Simulation summary

## SiH3(NiPr2) on Ge(100)-(2×1) where every dimer carries one OH on one atom and one H on the other, the OH always on the same side of the row, coverage 0.78 per nm², reacted: split into SiC6H17NO (with OH from the surface, unbound) and H (on Ge), 1 Si-H bond opened
ωB97M-V//r2SCAN+rVV10 results
remark: not checked against measurements; other products may be lower
reactive adsorption energy relative to the gas-phase molecule (negative = exothermic): -1.69 eV

## OH adsorbed on AlN(0001), with OH on three in four of the top Al atoms and H2O on the rest, coverage 1.00 per nm², reacted: OH2 (with H from the surface, unbound)
HSE06-D3//r2SCAN+rVV10 results
remark: not checked against measurements; the slab has an unscreened polarization field; the surface is metastable, as it has a lower form
reactive adsorption energy relative to the gas-phase molecule (negative = exothermic): -0.65 eV

## MoF6(ads) on bare monoclinic-phase HfO2(001), coverage 0.95 per nm², reacted: split into MoF4 (on Hf and O) and 2 × F (on Hf), 2 Mo-F bonds opened
HSE06-D3//r2SCAN+rVV10 results
remark: not checked against measurements; the surface is metastable, as it has a lower form; other products may be lower
reactive adsorption energy relative to the gas-phase molecule (negative = exothermic): -5.64 eV

## F2 adsorbed on bare rutile SnO2(110), coverage 0.78 per nm², reacted: split into 2 × F (on Sn), 1 F-F bond opened
RPBE-D3//r2SCAN+rVV10 results
remark: not checked against measurements; depends on the slab's thickness
reactive adsorption energy relative to the gas-phase molecule (negative = exothermic): -3.75 eV

## Si2H6 adsorbed on Si(100)-(2×1), with one NH2 and one H on each dimer, and every NH2 on the same side of the row, coverage 0.85 per nm², reacted: split into SiNH5 (with NH2 from the surface, unbound) and SiH3 (on Si), 1 Si-Si bond opened
ωB97M-V//r2SCAN+rVV10 results
remark: not checked against measurements; other products may be lower
reactive adsorption energy relative to the gas-phase molecule (negative = exothermic): -0.71 eV

## SF6 on bare hex-La2O3(0001), coverage 0.83 per nm², reacted: split into SF4 (on La) and 2 × F (on La), 2 S-F bonds opened
ωB97M-V//r2SCAN+rVV10 results
remark: not checked against measurements; other products may be lower
reactive adsorption energy relative to the gas-phase molecule (negative = exothermic): -1.53 eV

## InMe3 adsorbed on α-cristobalite SiO2(101) with 4.9 OCH3 per nm², coverage 0.61 per nm², reacted: split into InC2H6 (on O) and C2H6 (with CH3 from the surface, unbound), 1 In-C bond opened
ωB97M-V//r2SCAN+rVV10 results
remark: not checked against measurements; other products may be lower
reactive adsorption energy relative to the gas-phase molecule (negative = exothermic): -2.35 eV

## dicobalt hexacarbonyl tert-butylacetylene adsorbed on clean Al(111), coverage 0.91 per nm², reacted: 2 of its O on 2 Al, 2 of its Co on 1 Al, 2 of its C on 1 Al, rearranged, and in the adsorbate 1 C-C bond formed, and in the surface 6 Al-Al bonds opened
r2SCAN+rVV10 results
remark: this method missed its lab check; other products may be lower
reactive adsorption energy relative to the gas-phase molecule (negative = exothermic): -1.86 eV

## WF6 adsorbed on fluorinated wurtzite ZnO(0001), with 5.6 bridging F per nm², coverage 0.92 per nm², reacted: split into WF5 (on O and Zn) and F (on Zn), 1 W-F bond opened
ωB97M-V//r2SCAN+rVV10 results
remark: not checked against measurements; the slab has an unscreened polarization field; other products may be lower
reactive adsorption energy relative to the gas-phase molecule (negative = exothermic): -2.05 eV

## MeOH adsorbed on bare anatase TiO2(001), coverage 0.78 per nm², reacted: split into CH3O (on Ti) and H (on O), 1 O-H bond opened
rev-vdW-DF2//r2SCAN+rVV10 results
remark: the real surface's reconstruction is left out; the surface is metastable, as it has a lower form; other products may be lower
reactive adsorption energy relative to the gas-phase molecule (negative = exothermic): -2.11 eV

## NF3 on unpassivated GaAs(110), coverage 0.74 per nm², reacted: split into NF (on As and Ga) and 2 × F (on Ga), 2 F-N bonds opened
RPBE-D3//r2SCAN+rVV10 results
remark: the same calculation in r2SCAN+rVV10 missed its lab check; other products may be lower
reactive adsorption energy relative to the gas-phase molecule (negative = exothermic): -3.55 eV

## Si2Cl6 on GaN(0001) with 75% of top Ga sites capped by NH2 and 25% by NH3, coverage 0.95 per nm², reacted: split into Si2NH2Cl5 (with NH2 from the surface, unbound) and Cl (on Ga), 1 Si-Cl bond opened
RPBE-D3//r2SCAN+rVV10 results
remark: not checked against measurements; the slab has an unscreened polarization field; other products may be lower
reactive adsorption energy relative to the gas-phase molecule (negative = exothermic): -1.48 eV

## PH3 on an otherwise clean Ni(100) surface, coverage 1.04 per nm², reacted: split into P (on Ni) and 3 × H (on Ni), 3 P-H bonds opened
RPBE results
remark: the same calculation in r2SCAN+rVV10 missed its lab check; other products may be lower
reactive adsorption energy relative to the gas-phase molecule (negative = exothermic): -2.82 eV

## hexafluorobutadiene adsorbed on bare TiN(111), ending in Ti, coverage 1.08 per nm², reacted: split into 5 × F (on Ti) and C4F (on Ti), 5 C-F bonds opened
r2SCAN+rVV10 results
remark: this method missed its lab check; the slab's magnetism is unchecked; the slab's magnetism is probably much exaggerated; other products may be lower
reactive adsorption energy relative to the gas-phase molecule (negative = exothermic): -20.58 eV

## MeOH adsorbed on bare tetragonal SrTiO3(001), SrO-ended, coverage 0.83 per nm², reacted: split into CH3O (on Sr) and H (on O), 1 O-H bond opened
RPBE-D3//r2SCAN+rVV10 results
remark: not checked against measurements; the real surface's reconstruction is left out
reactive adsorption energy relative to the gas-phase molecule (negative = exothermic): -1.44 eV

## Zr(NEtMe)4 adsorbed on hydroxylated bixbyite In2O3(111), with 3.4 bridging OH per nm², coverage 0.56 per nm², reacted: ZrC12H33N4 (with H from the surface, on O)
RPBE-D3//r2SCAN+rVV10 results
remark: not checked against measurements; other products may be lower
reactive adsorption energy relative to the gas-phase molecule (negative = exothermic): -1.97 eV

## adsorbed H2O2 on a bare β-Si3N4 (0001) surface, coverage 0.67 per nm², reacted: split into 2 × OH (on Si), 1 O-O bond opened
RPBE-D3//r2SCAN+rVV10 results
remark: not checked against measurements; the surface is metastable, as it has a lower form; other products may be lower
reactive adsorption energy relative to the gas-phase molecule (negative = exothermic): -5.98 eV

## dimethylaminosilane on a bare RuO2(110) slab, coverage 0.85 per nm², reacted: split into SiC2H7N (on O and Ru), H (on O) and H (on Ru), 2 Si-H bonds opened
vdW-DF2 results
remark: the same calculation in r2SCAN+rVV10 missed its lab check; other products may be lower
reactive adsorption energy relative to the gas-phase molecule (negative = exothermic): -3.90 eV

## EtSH adsorbed on bare Re(0001), coverage 0.95 per nm², reacted: split into C2H5S (on Re) and H (on Re), 1 S-H bond opened
rev-vdW-DF2 results
remark: the same calculation in r2SCAN+rVV10 missed its lab check; other products may be lower
reactive adsorption energy relative to the gas-phase molecule (negative = exothermic): -2.89 eV

## Si(OEt)4 adsorbed on bare θ-TaN(0001), ending in Ta, coverage 1.12 per nm², reacted: split into SiC6H15O3 (on Ta) and C2H5O (on Ta), 1 Si-O bond opened
rev-vdW-DF2 results
remark: the same calculation in r2SCAN+rVV10 missed its lab check; the surface is metastable, as it has a lower form; other products may be lower
reactive adsorption energy relative to the gas-phase molecule (negative = exothermic): -4.53 eV

## SiH3(NMe2) adsorbed on bare monoclinic WO3(001), coverage 0.92 per nm², reacted: its Si on 1 O, rearranged, and in the adsorbate 1 Si-H bond opened and 1 N-H bond formed
rev-vdW-DF2//r2SCAN+rVV10 results
remark: not checked against measurements; electrons probably enter the slab's conduction band, so it's sensitive to the cell and method; other products may be lower
reactive adsorption energy relative to the gas-phase molecule (negative = exothermic): -2.87 eV

## TDMA-Sn on a bare Ti(0001) slab, coverage 0.84 per nm², reacted: split into SnC2H6N (on Ti), C2H5N (on Ti), 3 × H (on Ti), C2H6N (on Ti) and C2H4N (on Ti), 3 Sn-N and 3 C-H bonds opened
rev-vdW-DF2 results
remark: the same calculation in r2SCAN+rVV10 missed its lab check; the program warned about an electronic state; may include a change of the slab's magnetic state
reactive adsorption energy relative to the gas-phase molecule (negative = exothermic): -11.58 eV

## H2O2 adsorbed on W(110), with half a layer of O in threefold hollows (2×1), coverage 0.88 per nm², reacted: split into 2 × OH (on W), 1 O-O bond opened
RPBE results
remark: not checked against measurements; other products may be lower
reactive adsorption energy relative to the gas-phase molecule (negative = exothermic): -4.69 eV

## WF6 on the bare surface of amorphous Al2O3, coverage 0.90 per nm², reacted: split into WF5 (on Al and O) and F (on Al), 1 W-F bond opened
ωB97M-V//r2SCAN+rVV10 results
remark: not checked against measurements; one small patch, and a learned potential made the glass; other products may be lower
reactive adsorption energy relative to the gas-phase molecule (negative = exothermic): -3.22 eV